Computed values

When the TiF4 + PH3 → Ti(PH2)F3 + HF TS (protolysis, gas phase) (reaction path with 2S+1 = 1) is calculated with ωB97X-D3(BJ), the r(Ti–F) for the bond being broken is 2.04 Å, the breaking-bond Ti-F MBO is 0.46, the r(H–P) for the bond being broken is 1.70 Å, the breaking-bond H-P MBO is 0.42, the length of the forming Ti–P bond is 2.66 Å and the Mayer bond index for the forming Ti-P bond is 0.74. When the reactant complex of the gas-phase ligand exchange TiH2F2 + AlH3 → TiH3F + AlH2F (singlet) is calculated with ωB97X-D3(BJ), the r(Ti–F) of the scissile bond is 1.75 Å, the Mayer bond order of the reaction's scissile Ti–F bond is 0.99, the r(Al–H) of the scissile bond is 1.73 Å, the Mayer bond order of the reaction's scissile Al–H bond is 0.43, the distance between the Ti and H atoms that become bonded in the reaction is 1.80 Å and the Ti-H Mayer bond order (bond formed by the reaction) is 0.51.